First-principles data

crystal & space group & theory & maximum PM-phase persistent d-shell moment [Bohr magnetons] & max. d-shell μ$_{inst}$ [Bohr magnetons] & quasiparticle mass enhancement \\
\hline
RuB & P6$_{3}$/mmc, no. 194 & PBEsol+DMFT & 0.084 & 1.504 & 1.150 \\